rev-vdW-DF2 predicts that the clean W(110) surface with adsorbed C6H5NH2 (molecularly adsorbed at 0.88 per nm²) has a shortest bond from adsorbate C to surface W of 2.21 Å.